Simulation summary

According to HSE06, a C dangling bond (backed by three Si) with the C replaced by B, near the interface of Al2O3 on 4H-SiC(0001) (1.1 Å from the Al2O3/4H-SiC(000-1) C-face interface (interface 2), on the 4H-SiC side) (remark: one site in one model; this method missed its lab check) has an isotropic C-13 HFC of the atom with the most spin, q = +1 of 14.9 MHz. At the HSE06 level, C replacing O, plus added H, near the interface of an amorphous Al2O3 layer on amorphous InGa3Zn2O8 (z = 1.8 Å into amorphous InGa3Zn2O8, with z = 0 at interface 1) (remark: one site in one model; this method missed its lab check) shows an isotropic C-13 HFC of the atom with the most spin, q = +2 of 60.5 MHz. At the HSE06 level, interstitial O near the interface of SiO2 on 4H-SiC(11-20) (0.8 Å into the amorphous SiO2 from interface 1, bonded to 2 Si at charge +1, bonded to 2 Si at charge -2) (remark: one site in one model; its rebonding leaves an atom further out short of a bond; the defect moves or rebonds away from this site; its depth differs with its charge; this method missed its lab check) shows an isotropic C-13 HFC of the atom with the most spin, q = -1 of 96.1 MHz.